r²SCAN run on Mg2Ir2B in Immm finished: position of the reflectivity dip = 440 nm, minimum reflectance of the dip = 30 %
r²SCAN run on Pd8Cu2In in C2/m finished: Pd 4d PDOS per atom integrated over occupied states = 9.4, DOS-weighted average of E − EF over occupied Pd 4d states = -2.50 eV, Cu 3d PDOS per atom integrated over occupied states = 9.8, DOS-weighted average of E − EF over occupied Cu 3d states = -1.98 eV, In 5s PDOS per atom integrated over occupied states = 1.1, DOS-weighted average of E − EF over occupied In 5s states = -6.37 eV
r²SCAN run on RbNa2NbO4 in I-42m finished: theoretical minimum direct band gap = 4.89 eV
r²SCAN+U+rVV10 run on RbCrGe2Cl8 in P-3 finished: m(Cr) = 2.72 μ_B
r²SCAN+rVV10 run on Rb3PaPu2Te6 in C2/m finished: m(Pa) = 1.19 μ_B, m(Pu) = 5.24 μ_B
r²SCAN run on Ba2SrGe2 in C2/c finished: average partial charge on barium by Bader partitioning = 1.13 e, average partial charge on strontium by Bader partitioning = 1.25 e, average partial charge on germanium by Bader partitioning = -1.76 e
r²SCAN+U run on BaMnF5 in P212121 finished: second-order elastic constant C44 = 26.3 GPa, second-order elastic constant C55 = 15.6 GPa, second-order elastic constant C66 = 35.5 GPa
r²SCAN+rVV10 run on SrSn3S4 in Pm finished: Sn 5s PDOS per atom integrated over occupied states = 1.8, occupied Sn 5s band center relative to the valence band maximum = -5.62 eV, Sn 5p PDOS per atom integrated over occupied states = 1.8, S 3p PDOS per atom integrated over occupied states = 4.8, occupied S 3p band center relative to the valence band maximum = -2.87 eV
r²SCAN run on ScTiP in P4/nmm finished: scandium electric field gradient (Vzz) = -2.76 ×10²¹ V/m², (Vxx − Vyy)/Vzz at the Sc site = 0.00, absolute value of the nuclear quadrupole coupling constant of scandium = 14.7 MHz, max. NQR freq. (Sc) = 3.14 MHz, titanium electric field gradient (Vzz) = 0.96 ×10²¹ V/m², (Vxx − Vyy)/Vzz at the Ti site = 0.00
r²SCAN run on HgPd2PtO6 in Cmmm finished: plasma frequency = 0.68 eV, RMS Fermi velocity = 1.21 ×10⁵ m/s, interconnect figure of merit ρλ = 160 ×10⁻¹⁶ Ω m², plasma frequency along the direction where it is lowest = 0.31 eV, highest plasma frequency ωp in any direction = 1.04 eV, ρ × λ (best axis) = 80.7 ×10⁻¹⁶ Ω m²
r²SCAN run on Y8Ag2Ga in C2/m finished: mean Bader basin volume V_Bader of Y = 22.7 Å^3, mean Bader basin volume V_Bader of Ag = 41.5 Å^3, mean Bader basin volume V_Bader of Ga = 43.4 Å^3
r²SCAN shifted to the HSE06 gap run on Li3CeSc2Se6 in C2/m finished: n(589 nm, E ⊥ ab) = 2.32, na(589 nm) = 2.45, refractive index at 589 nm for light polarized along b = 2.45